DFT results

## wurtzite zinc(II) oxide, Pb substitutional on Zn, charge +1, spin 1/2, about C3v symmetry, nucleus: Zn with 4 O at 1.94 to 2.00 Å, 3.34 Å from the atom with the most spin, mean of 6 alike
r2SCAN on HSE06 geometries results
remark: the isotropic part lacks core polarization
isotropic part of the zinc-67 hyperfine coupling: -2.29 MHz
axial hyperfine parameter b(⁶⁷Zn) (where A∥ = a + 2b): 0.27 MHz